DFT results

When Be migration by the interstitial mechanism in TiB2 in P6/mmm is calculated with r2SCAN meta-GGA, the beryllium Bader net charge in the minimum-energy state is 1.42 e, the Be magnetic moment in the lowest-energy configuration is 0 μ_B, the defect-induced volume change upon relaxation, lowest-energy state is 11.9 Å³ and the closest Be-B contact in the lowest-energy structure is 1.79 angstrom.